Calculations on the (010) surface plane of ordered Ta0.5Nb0.5As in Imm2, no. 44 (thickness t = 5.2 Å) with DFT (PBEsol) yield an average nearest-neighbor distance of 2.552 angstrom, a slab thickness between the outermost nuclei of 3.742 angstrom and a shortest nearest-neighbor distance of 2.471 angstrom.
Calculations on Fe2CoPt2Ni3 in C2/m with DFT (PBE) yield a unit cell dimension a of 8.986 angstrom, a lattice constant b of 5.278 angstrom, a unit cell dimension c of 5.170 angstrom and an angle between the a and c axes of the conventional cell of 125.0 degrees.
Calculations on neutral antisite nickel on the cobalt sublattice in Fe2CoNi in P4/mmm, no. 123 (calculated in a cell of 32 atoms) with DFT (PBEsol) yield a density of states N(E) averaged over approximately E_F ± 0.4 eV of 1.128 states/eV per atom, a spin polarization around the Fermi energy of -70.10 %, a net magnetic moment of the simulation cell (spin only) of 61.1 μB and a largest atomic spin magnetic moment of 2.673 μB.
Calculations on the (10-10) surface plane of Hf2CN in P-3m1, no. 164 (thickness t = 5.5 Å) with DFT-LDA yield a work function φ of 3.06 eV.
Calculations on the neutral tellurium self-interstitial in CsGdCdTe3 in Cmcm, no. 63 (calculated in a cell of 36 atoms) with HSE06 hybrid DFT yield a largest atomic spin magnetic moment of 6.885 μB.
With DFT (PBEsol), we obtain for Sc2Y in R-3m, no. 166 a density of states N(E) averaged over approximately E_F ± 0.2 eV of 1.641 states/eV per atom and an avg. Fermi velocity v_F of 2.230 10⁵ m/s.
Calculations on ordered Cd0.5Mg0.5Al1.5Ga0.5O4 in R3m, no. 160 with DFT-LDA yield an electron band mass of 0.33 m0.
Calculations on Zr substituting for Y in Y2Sc3N5 in C2/m (25% Zr) with DFT (PBE) yield a theoretical E_LUMO − E_HOMO of 0.000 eV.